Calculated properties

4H-silicon carbide, gold replacing carbon, 4H polytype, hexagonal (h) C site, charge +3, no free-carrier scattering, 1e20 defects/cm³; HSE06 (partly with r2SCAN force constants) + T-matrix and Boltzmann transport (remark: the same calculation in r2SCAN missed its lab check on dopants that give free carriers; the defect's scattering is probably a little low; from a small supercell, whose images affect the defect strongly); lattice thermal conductivity perpendicular to the c axis at 300 K: 137 W m-1 K-1; phonon thermal conductivity parallel to the c-axis at T = 300 K: 126 W m-1 K-1